DFT results

DFT-r2SCAN run on MgIn₂SnN₄ in Pmn2₁ finished: bulk modulus B0 = 136 GPa
DFT-r2SCAN run on Li2NiSnO4 in P2/m finished: E_f = -1.82 eV atom⁻¹
DFT-r2SCAN run on TlHf₃S₆ in P3̄m1 finished: electron-phonon resistivity at 300 K = 155.7 μΩ·cm
r2SCAN, for the best-conducting or the mean polarisation run on Zr8C3N4 in C2/m (remark: above a zero of ε1 at 2.57 eV that is too damped to count) finished: Epl of the lowest plasmon mode (best-conducting or average polarization) = 17.30 eV
r2SCANh run on CdGaAlSiAs4 in I-4 finished: optical permittivity ε_opt = 10.13, frequency of the lowest-lying optic mode at the zone centre = 70 cm⁻¹, ω_max(Γ) with LO–TO splitting = 399 cm⁻¹
DFT-r2SCAN run on (100) PtGa₅ surface in I4/mcm finished: surface energy per unit area = 0.82 J m-2
r2SCAN+rVV10 run on Li2GeS3 in Imm2 finished: density ρ = 2.55 g/cm³, decomposition energy (negative if stable) = 15 meV per atom, cohesion energy = 3.77 eV atom⁻¹
derived from HSE06 and from r2SCAN's bands fitted to HSE06's (with spin-orbit coupling) run on BaB2Se6 in Cmce, temperature: 300, bands: hse06, carriers: holes, doping: 19 finished: calculated band gap including spin-orbit coupling = 2.62 eV
DFT-r2SCAN run on Co₂NiGaSn₂ in Cmmm finished: shear elastic modulus = 63 GPa, modulus of elasticity in tension = 162 GPa
DFT-r2SCAN run on ScZr₃CN₃ in Pm3̄m finished: atomic volume = 12.2 Å3/atom
DFT-HSE06 run on PbBi₄Nb₂O₁₁Te in Pmc2₁ finished: calculated electronic band gap = 0.94 eV
phonons alone in r2SCAN, at 300 K run on GeB5As4 in I-4, spin-orbit: if heavy finished: electron-phonon resistivity ρe-ph at T = 300 K = 15.53 μΩ·cm, r2SCAN electron mean free path at 300 K, including any spin-orbit correction = 14.2 nm
DFT-r2SCAN run on ZnBi₂ in P4₁2₁2 finished: shear elastic modulus = 16 GPa, modulus of elasticity in tension = 41 GPa
Boltzmann equation in r2SCAN+rVV10 run on Cd2In6Sn2AsP9 in C2, temperature: 300 finished: average κ_lat (r2SCAN+vdW, 300 K) = 21.0 W/(m·K), lattice contribution to the thermal conductivity along the least conducting axis at 300 K, calculated by solving the BTE with the r²SCAN functional = 18.51 W/(m·K), max/min LTC anisotropy at 300 K (DFT-r2SCAN + BTE) = 1.21, mean relative phonon linewidth at 300 K (BTE, r2SCAN) = 0.49 %
DFT-PBEsol run on Cu₂Ga₄Bi in I4/mmm finished: shear elastic modulus = 14 GPa, modulus of elasticity in tension = 41 GPa
DFT-r2SCAN run on Li₂Si₂O₅ in Aem2 finished: density ρ = 2.40 g/cm³, decomposition energy (negative if stable) = -2 meV per atom, cohesion energy = 5.80 eV atom⁻¹; vs experimental value: Li2Si2O5 (phase not stated): density = 2.45 g/cm³ (single crystal)
an independent-particle absorption spectrum (r2SCAN, shifted to HSE06's gap) run on CdScInO₄ in Pnma (remark: 0.59 eV above the gap) finished: photon energy at which the absorption coefficient reaches 1 μm⁻¹ = 3.67 eV
DFT-r2SCAN run on (101) Zn₂Si₅O₁₂ surface in P2₁ finished: surface energy per unit area = 0.99 J m-2
DFT-HSE06 run on SrCdSn₂O₆ in R3 finished: calculated minimum direct band gap = 3.43 eV, calculated band gap including spin-orbit coupling = 3.32 eV, density ρ = 6.43 g/cm³, decomposition energy (negative if stable) = 26 meV per atom
r2SCAN+D4 run on SiS in Pnma finished: E_f = -0.49 eV atom⁻¹
DFT-r2SCAN run on Ca2AgSc2Ge2O8(AsO4) in I41/acd finished: shear elastic modulus = 59 GPa, modulus of elasticity in tension = 153 GPa
DFT-r2SCAN run on TiPt₂Zn in Fm3̄m finished: magnetic moment = 0.00 μ_B/atom
DFT-r2SCAN run on (111) V₂S₅ surface in P1 finished: surface energy per unit area = 0.21 J m-2
HSEsol run on CdZnSiAs₂S in Cmc2₁ finished: magnetic moment = 0.00 μ_B/atom
DFT-HSE06 run on ordered Ba₀.₅Sr₀.₅HfO₃ in Pmn2₁ finished: calculated electronic band gap = 5.50 eV
DFT-r2SCAN run on Nd₂Cd₆S₉ in P31m finished: E_f = -1.24 eV atom⁻¹
r2SCAN0, of the electrons alone, at long wavelengths run on HoGeF7 in P21/c finished: refractive index n = 1.446, optical birefringence = 0.007
DFT-HSE06 run on Tm₃YO₆ in Pm finished: density ρ = 8.75 g/cm³, decomposition energy (negative if stable) = 47 meV per atom
HSE06, on the structure from r2SCAN, of the electrons alone, at long wavelengths run on Gd2W3O12 in Ia-3d finished: refractive index n = 1.651, optical birefringence = 0.000
DFT-r2SCAN run on LiLaMg₂ in Cmcm finished: shear elastic modulus = 17 GPa, modulus of elasticity in tension = 44 GPa
DFT-r2SCAN run on Ti₂Nb₃Co₄CuGe₅ in Pnma finished: density ρ = 8.20 g/cm³, decomposition energy (negative if stable) = 62 meV per atom, cohesion energy = 5.18 eV atom⁻¹, N(EF) = 0.39 per eV per atom
DFT-r2SCAN run on ScNi₂B₂C in Cmcm finished: density ρ = 5.32 g/cm³, decomposition energy (negative if stable) = 121 meV per atom, cohesion energy = 5.97 eV atom⁻¹, N(EF) = 0.20 per eV per atom